First-principles data

Compound, Space group, Case, Functional, Remark, Result
Ge2S3, "R-3, No. 148", -, rev-vdW-DF2, -, ρ 3.889 g/cm3; average nearest-neighbor distance ⟨dNN⟩ 2.437 Å; lattice parameter along the a axis 6.200 Å; lattice parameter c 18.58 Å; mean distance d_avg of the 3 nearest atoms from the S site 2.457 Å
Al4Ti5, "I4/mmm, No. 139", -, PBEsol, -, ρ 4.017 g/cm3; average nearest-neighbor distance ⟨dNN⟩ 2.711 Å; lattice parameter along the a axis 9.597 Å; lattice parameter c 3.117 Å; mean distance d_avg of the 14 nearest atoms from the Al site 2.927 Å
CaCrS2, "P4/nmm, No. 129", -, PBEsol, -, ρ 3.215 g/cm3; average nearest-neighbor distance ⟨dNN⟩ 2.411 Å; lattice parameter along the a axis 4.365 Å; lattice parameter c 8.469 Å; mean distance d_avg of the 14 nearest atoms from the Ca site 3.358 Å
Sc3Sn2Ta, "P-3m1, No. 164", -, r2SCAN, -, ρ 7.212 g/cm3; average nearest-neighbor distance ⟨dNN⟩ 2.916 Å; lattice parameter along the a axis 4.935 Å; lattice parameter c 6.039 Å; mean distance d_avg of the 14 nearest atoms from the Sc site 3.238 Å
C10H10Cl2CdN6O2, P-1, -, HSE06+D3, -, ρ 2.113 g/cm3; average nearest-neighbor distance ⟨dNN⟩ 1.277 Å; lattice parameter along the a axis 3.756 Å; cell length b 6.482 Å; lattice parameter c 14.22 Å; mean distance d_avg of the 6 nearest atoms from the Cd site 2.554 Å
Cu3MnSe2S2, Cmm2, -, r2SCAN, -, ρ 4.693 g/cm3; average nearest-neighbor distance ⟨dNN⟩ 2.261 Å; lattice parameter along the a axis 7.622 Å; cell length b 7.919 Å; lattice parameter c 5.483 Å; mean distance d_avg of the 10 nearest atoms from the Mn site 2.555 Å
NbS2Se2Te2W2, "P3m1, No. 156", -, r2SCAN+D3(BJ), -, ρ 7.904 g/cm3; average nearest-neighbor distance ⟨dNN⟩ 2.586 Å; lattice parameter along the a axis 3.310 Å; lattice parameter c 20.77 Å; mean distance d_avg of the 6 nearest atoms from the Nb site 2.787 Å
Se4TiZr, "C2/m, No. 12", -, r2SCAN, -, ρ 4.983 g/cm3; average nearest-neighbor distance ⟨dNN⟩ 2.524 Å; lattice parameter along the a axis 12.21 Å; cell length b 5.227 Å; lattice parameter c 10.47 Å; β (conventional cell) 114.8 °
Li3MgCr2Pd18, I4mm, -, r2SCAN, not the ground state, ρ 9.786 g/cm3; average nearest-neighbor distance ⟨dNN⟩ 2.727 Å; lattice parameter along the a axis 5.492 Å; lattice parameter c 23.23 Å; mean distance d_avg of the 12 nearest atoms from the Cr site 2.744 Å
MgMn3Ni3Sc5, "Imm2, No. 44", -, r2SCAN, -, ρ 4.689 g/cm3; average nearest-neighbor distance ⟨dNN⟩ 2.780 Å; lattice parameter along the a axis 4.614 Å; cell length b 13.83 Å; lattice parameter c 6.549 Å; mean distance d_avg of the 14 nearest atoms from the Mn site 3.017 Å
TaTi2Mo3, I4/mmm, -, r2SCAN, -, ρ 9.744 g/cm3; average nearest-neighbor distance ⟨dNN⟩ 2.749 Å; lattice parameter along the a axis 4.496 Å; lattice parameter c 19.03 Å; mean distance d_avg of the 8 nearest atoms from the Ti site 2.750 Å
Ba2O8P2Sr, "R-3m, No. 166", -, HSE06, -, ρ 4.959 g/cm3; average nearest-neighbor distance ⟨dNN⟩ 1.775 Å; lattice parameter along the a axis 5.557 Å; lattice parameter c 20.75 Å; mean distance d_avg of the 4 nearest atoms from the P site 1.540 Å
Cr2I2OTe, "Pmmn, No. 59", at p = 1 GPa, rVV10, -, ρ 5.928 g/cm3; average nearest-neighbor distance ⟨dNN⟩ 2.522 Å; mean distance d_avg of the 2 nearest atoms from the I site 3.258 Å
Hg4SSe3, "Cc, No. 9", -, r2SCAN+D3(BJ), -, ρ 8.364 g/cm3; average nearest-neighbor distance ⟨dNN⟩ 2.467 Å; lattice parameter along the a axis 8.696 Å; cell length b 14.92 Å; lattice parameter c 7.866 Å; β (conventional cell) 123.5 °
PtNi, Pmmn, -, PBEsol, -, ρ 16.30 g/cm3; average nearest-neighbor distance ⟨dNN⟩ 2.511 Å; lattice parameter along the a axis 2.671 Å; cell length b 3.688 Å; lattice parameter c 5.251 Å; mean distance d_avg of the 12 nearest atoms from the Ni site 2.616 Å
In2SeSn, "Amm2, No. 38", -, r2SCAN, -, ρ 5.253 g/cm3; average nearest-neighbor distance ⟨dNN⟩ 2.757 Å; lattice parameter along the a axis 8.945 Å; cell length b 8.952 Å; lattice parameter c 13.49 Å